Calculated properties

tetragonal Ga3PtCe in I-4m2, tetragonal by PW91 (remark: doubtful) -> density of states within about 0.2 eV of the Fermi level 1.286 states/eV per atom, spin polarisation near the Fermi level 59.57 %
orthorhombic Cu3CSe in Amm2, orthorhombic, under uniaxial strain of +1.6% in the [010] direction by DFT (PBE) -> longest distance from Cu to its first shell of neighbours 2.069 Å, mean transverse strain -0.641 %
trigonal GaScCu2O4 in P-3m1, trigonal by vdW-DF-C09 -> volume 11.8 Å³/atom
BaB2ZrO6 in R-3, -2% biaxial strain in the (0001) plane by DFT (PBEsol) (remark: doubtful) -> mean electron mass 1.66 m_e